Calculations on the (100) surface of Mg2ZnO3 in C2/m (19.2 Å film) with HSE06@PBE yield a theoretical minimum direct band gap of 4.269 eV.